Simulation summary

O at an interstitial site in amorphous In-Ga-Zn oxide (In:Ga:Zn = 1:2:1 at. ratio), at a site where it rests at charge 0 as a peroxide ion, with O bonded to Ga at 1.97 Å, Zn at 2.06 Å, and O bonded to In at 2.15 Å, In at 2.16 Å by HSE06 (relaxed in HSE06) (remark: a learned potential made the glass; not checked against measurements, and a related check on crystals missed; one site in one model) → transition level below conduction band (0/-1) 0.16 eV, transition level below conduction band (-1/-2) 1.53 eV, transition level above valence band (0/-2) 1.98 eV, transition level above valence band (0/-1) 2.66 eV, transition level above valence band (-1/-2) 1.29 eV
H at an interstitial site in amorphous In-Ga-Zn oxide (In:Ga:Zn = 1:1:4 at. ratio), mean over samples by HSE06 (relaxed in HSE06) (remark: a learned potential made the glass; not checked against measurements; the RPA puts such levels lower in energy) → transition level below conduction band (+1/-1, between each charge's most stable site, counting only the hydride at -1) -0.77 eV
O at an interstitial site in amorphous In-Ga-Zn oxide (In:Ga:Zn = 1:3:2 at. ratio), at a site where it rests at charge 0 as a peroxide ion, with O bonded to Ga at 1.89 Å, In at 2.13 Å, and O bonded to Ga at 1.93 Å, In at 2.55 Å by r2SCAN (remark: a learned potential made the glass; not checked against measurements, and a related check on crystals missed; a single hole may be bound too weakly; one site in one model) → transition level below conduction band (0/-1) 0.78 eV, transition level below conduction band (-1/-2) 1.35 eV, transition level above valence band (0/-1) 0.81 eV, transition level above valence band (-1/-2) 0.24 eV
self-trapped holes (a peroxide at charge +2) in amorphous In-Ga-Zn oxide (In:Ga:Zn = 1:3:6), on atoms within a few Å of an O site at the top of the valence band, originally bonded to Zn at 1.87 Å, Zn at 1.91 Å, Zn at 1.92 Å by HSE06 (remark: a learned potential made the glass; not checked against measurements, and a related check on crystals missed; a single hole may be bound too weakly; one site in one model) → transition level below conduction band (+2/+1) 2.11 eV, transition level below conduction band (+1/0) 2.13 eV, transition level above valence band (+2/+1) 0.25 eV, transition level above valence band (+1/0) 0.23 eV
interstitial H in amorphous In-Ga-Zn oxide (In:Ga:Zn = 1:1:2), mean over samples by HISS (remark: a learned potential made the glass; not checked against measurements) → transition level below conduction band (+1/-1, between each charge's most stable site, counting only the hydride at -1) -0.43 eV
Cl_O defect in a-In-Zn-O (In/Zn = 1/5), at an O site originally bonded to Zn at 1.96 Å, Zn at 1.98 Å, Zn at 2.00 Å, In at 2.23 Å by HSE06 (remark: a learned potential made the glass; not checked against measurements; one site in one model; includes a lasting rearrangement of the glass) → transition level below conduction band (+1/-1) -1.59 eV
N_O defect in amorphous InGaZnO4 with a low mass density of 5.24 g cm⁻³, at an O site originally bonded to Ga at 1.80 Å, Ga at 1.87 Å, Zn at 1.95 Å by DD-PBE0 (remark: a learned potential made the glass; not checked against measurements, and a related check on crystals missed; one site in one model) → transition level below conduction band (+1/-1) 1.54 eV, transition level above valence band (+1/-1) 2.06 eV
interstitial O in amorphous In-Ga-Zn oxide (In:Ga:Zn = 3:1:2), at a site where it rests at charge 0 as a peroxide ion, with O bonded to Ga at 1.95 Å, Zn at 2.38 Å, and O bonded to Zn at 1.98 Å, In at 2.40 Å, In at 2.50 Å by HSE06 (remark: a learned potential made the glass; not checked against measurements, and a related check on crystals missed; a single hole may be bound too weakly; one site in one model; includes a lasting rearrangement of the glass) → transition level below conduction band (0/-1) 0.21 eV, transition level below conduction band (-1/-2) 1.07 eV, transition level above valence band (0/-1) 2.10 eV, transition level above valence band (-1/-2) 1.24 eV
N occupying the oxygen site in amorphous 10:1:1 In-Ga-Zn oxide, at an O site originally bonded to Ga at 1.87 Å, In at 2.19 Å, In at 2.31 Å by HISS (remark: a learned potential made the glass; not checked against measurements, and a related check on crystals missed; a single hole may be bound too weakly; one site in one model) → transition level below conduction band (+1/0) 1.20 eV, transition level below conduction band (0/-1) 0.27 eV, transition level above valence band (+1/0) 1.78 eV, transition level above valence band (0/-1) 2.71 eV
Cl_O defect in a-In-Ga-O (In/Ga = 3/1), at an O site originally bonded to Ga at 1.84 Å, Ga at 1.98 Å, In at 2.24 Å, In at 2.43 Å by r2SCAN (remark: a learned potential made the glass; not checked against measurements; one site in one model; includes a lasting rearrangement of the glass) → transition level below conduction band (+1/-1) -0.62 eV
oxygen vacancy in amorphous Ga–Zn–O (Ga:Zn = 1:1), 162-atom sample no. 5 by r2SCAN (remark: a learned potential made the glass; not checked against measurements; the RPA puts such levels lower in energy; corrected for the glass's own relaxation) → transition level below conduction band (+2/0, between each charge's most stable site) -0.10 eV
interstitial O in non-crystalline In-Ga oxide of metal ratio In:Ga = 2:1, at a site where it rests at charge 0 as a peroxide ion, with O bonded to Ga at 1.98 Å, In at 2.26 Å, and O bonded to In at 2.22 Å, In at 2.24 Å by DD-PBE0 (remark: a learned potential made the glass; not checked against measurements, and a related check on crystals missed; a single hole may be bound too weakly; one site in one model) → transition level below conduction band (0/-1) 0.66 eV, transition level below conduction band (-1/-2) 1.51 eV, transition level above valence band (0/-1) 2.51 eV, transition level above valence band (-1/-2) 1.66 eV
oxygen vacancy in amorphous In–Zn–O (In:Zn = 2:1), 168-atom sample no. 2 by DD-PBE0 (remark: a learned potential made the glass; not checked against measurements) → transition level below conduction band (+2/0, between each charge's most stable site) -0.43 eV
self-trapped holes (a peroxide at charge +2) in amorphous In-Ga-Zn oxide (In:Ga:Zn = 4:2:3), on atoms within a few Å of an O site at the top of the valence band, originally bonded to In at 2.10 Å, In at 2.11 Å, In at 2.17 Å, Zn at 2.34 Å by DD-PBE0 (remark: a learned potential made the glass; not checked against measurements, and a related check on crystals missed; a single hole may be bound too weakly; one site in one model) → transition level below conduction band (+2/+1) 1.67 eV, transition level below conduction band (+1/0) 2.14 eV, transition level above valence band (+2/+1) 1.56 eV, transition level above valence band (+1/0) 1.08 eV
F_O defect in a-In-Zn-O (In/Zn = 1/1), mean over sites by DD-PBE0 (remark: a learned potential made the glass; not checked against measurements; some sites trap no further electrons; some of its traps are shallow in r2SCAN, and may ionise in a larger cell) → transition level below conduction band (+1/-1) -0.84 eV
O vacancy occupied by a single H atom in amorphous In-Ga-Zn-O (In:Ga:Zn = 2:1:1), mean over sites by HSE06 (relaxed in HSE06) (remark: a learned potential made the glass; not checked against measurements; the RPA puts such levels lower in energy; some of its traps are shallow in r2SCAN, and may ionise in a larger cell) → transition level below conduction band (+1/-1) -0.81 eV, transition level below conduction band (+1/-1, after any downhill hop at each charge) -0.93 eV
interstitial O in non-crystalline Ga-Zn oxide of metal ratio Ga:Zn = 1:5, at a site where it rests at charge 0 as a peroxide ion, with O bonded to Ga at 1.93 Å, Zn at 2.03 Å, Zn at 2.18 Å, and O bonded to Zn at 2.07 Å, Ga at 2.25 Å by r2SCAN (remark: a learned potential made the glass; not checked against measurements, and a related check on crystals missed; the RPA puts such levels lower in energy; one site in one model) → transition level below conduction band (0/-2) 1.03 eV
self-trapped holes (a peroxide at charge +2) in amorphous In-Ga-Zn oxide (In:Ga:Zn = 5:1:6), on atoms within a few Å of an O site at the top of the valence band, originally bonded to Zn at 1.89 Å, Zn at 1.93 Å, Zn at 1.95 Å, Zn at 2.04 Å by r2SCAN (remark: a learned potential made the glass; not checked against measurements, and a related check on crystals missed; one site in one model; the holes would rather be in the valence band) → transition level below conduction band (+2/0) 1.29 eV, transition level above valence band (+2/0) -0.17 eV
interstitial O in non-crystalline In-Ga oxide of metal ratio In:Ga = 1:1, at a site where it rests at charge 0 as a peroxide ion, with O bonded to Ga at 1.92 Å, In at 2.27 Å, and O bonded to Ga at 1.91 Å, Ga at 2.05 Å by HSE06 (relaxed in HSE06) (remark: a learned potential made the glass; not checked against measurements, and a related check on crystals missed; one site in one model) → transition level below conduction band (0/-1) 0.23 eV, transition level below conduction band (-1/-2) 1.15 eV, transition level above valence band (0/-2) 1.97 eV, transition level above valence band (0/-1) 2.43 eV, transition level above valence band (-1/-2) 1.51 eV
N on O's site in amorphous In-Zn oxide (In:Zn = 1:3), at an O site originally bonded to Zn at 1.95 Å, Zn at 1.99 Å, Zn at 2.04 Å, In at 2.08 Å by DD-PBE0 (remark: a learned potential made the glass; not checked against measurements, and a related check on crystals missed; a single hole may be bound too weakly; one site in one model; may include the glass's own relaxation) → transition level below conduction band (+1/0) 0.62 eV, transition level below conduction band (0/-1) 1.04 eV, transition level above valence band (+1/0) 2.17 eV, transition level above valence band (0/-1) 1.75 eV
interstitial O in non-crystalline In-Zn oxide of metal ratio In:Zn = 5:1, at a site where it rests at charge 0 as a peroxide ion, with O bonded to Zn at 1.95 Å, In at 2.36 Å, and O bonded to Zn at 2.12 Å, In at 2.15 Å by r2SCAN (remark: a learned potential made the glass; not checked against measurements, and a related check on crystals missed; a single hole may be bound too weakly; one site in one model) → transition level below conduction band (0/-1) 0.03 eV, transition level below conduction band (-1/-2) 0.50 eV, transition level above valence band (0/-1) 0.87 eV, transition level above valence band (-1/-2) 0.39 eV
N_O in a-Ga2O3, at an O site originally bonded to Ga at 1.90 Å, Ga at 1.90 Å, Ga at 1.98 Å by DD-PBE0 (remark: a learned potential made the glass; not checked against measurements, and a related check on crystals missed; a single hole may be bound too weakly; one site in one model) → transition level below conduction band (+1/0) 2.84 eV, transition level below conduction band (0/-1) 2.09 eV, transition level above valence band (+1/0) 2.13 eV, transition level above valence band (0/-1) 2.88 eV
O at an interstitial site in amorphous In-Ga-Zn oxide (In:Ga:Zn = 1:4:1 at. ratio), at a site where it rests at charge 0 as a peroxide ion, with O bonded to Ga at 1.96 Å, In at 2.28 Å, and O bonded to Ga at 1.97 Å, Ga at 2.11 Å by HSE06 (relaxed in HSE06) (remark: a learned potential made the glass; not checked against measurements, and a related check on crystals missed; one site in one model) → transition level below conduction band (0/-1) 0.38 eV, transition level below conduction band (-1/-2) 1.70 eV, transition level above valence band (0/-2) 1.86 eV, transition level above valence band (0/-1) 2.52 eV, transition level above valence band (-1/-2) 1.20 eV
F_O defect in a-In-Ga-O (In/Ga = 1/5), at an O site originally bonded to Ga at 1.82 Å, Ga at 1.85 Å, In at 2.13 Å by r2SCAN (remark: a learned potential made the glass; not checked against measurements; one site in one model; includes a lasting rearrangement of the glass) → transition level below conduction band (+1/-1) -0.66 eV